| formula | space group | theory | largest atomic spin magnetic moment [μ_B] |
|---|---|---|---|
| cubic CuNi$_{2}$O$_{4}$ | Fd$\bar{3}$m | DFT-PBEsol | 0.277 |